Simulation summary

When Al on Hf's site in HfO2 in Pca21 (charge +1, spin 1, about C1 symmetry, nucleus: O with 3 Hf at 2.00 to 2.22 Å, 2.67 Å from the atom with the most spin) is calculated with HSE06 hybrid DFT (remark: a lower, rearranged state exists; the electron may be partly the host's own), the ¹⁷O HFC principal value Aii (lowest in magnitude) is -0.55 MHz, the oxygen-17 hyperfine interaction tensor eigenvalue with the middle absolute value is -0.66 MHz, the oxygen-17 hyperfine interaction tensor eigenvalue farthest from zero is -14.3 MHz and the core correction A1c to the ¹⁷O Fermi-contact hyperfine coupling is 3.76 MHz.